Calculated properties

According to DFT (r2SCAN), Y₃AlN₂(101̄0) (P6₃/mmc) has a surface energy of 1.08 J/m2.
According to DFT (r2SCAN), the (010) surface of Ti2NbSn (Cmcm) has a surface energy of 1.74 J/m2.
At the DFT (r2SCAN) level, Lu₂Mo₂C₃(0 0 1) (C2/m) shows a surface energy of 1.77 J/m2.
According to r2SCAN+rVV10, the (001) surface of Ag2In2GeS6 (Cc) has a surface energy of 0.57 J/m2.
According to DFT (r2SCAN), the (31-1) surface of Zr4Zn2O (C2/m) has a surface energy of 1.64 J/m2.
At the r2SCAN+rVV10 level, the (103) surface of NbI2Br2 (Immm) shows a surface energy of 0.27 J/m2.
According to DFT (r2SCAN), AgGaTeSe(1 1 0) (Cc) has a surface energy of 0.32 J/m2.
According to DFT (r2SCAN), the (110) surface of L12 Mn3Sb (Pm-3m) has a surface energy of 1.08 J/m2.
At the r2SCAN+rVV10 level, Ba₂Sn(1 0 0) (Pnma) shows a surface energy of 0.59 J/m2.
According to DFT (r2SCAN), the (10-11) surface of GaSiO3 (P-31m) has a surface energy of 1.22 J/m2.
At the DFT (r2SCAN) level, the (10-10) surface of La2Al7 (P-3m1) shows a surface energy of 0.96 J/m2.
According to r2SCAN+rVV10, the (100) surface of CdIn2Se2S2 (F-43m) has a surface energy of 0.53 J/m2.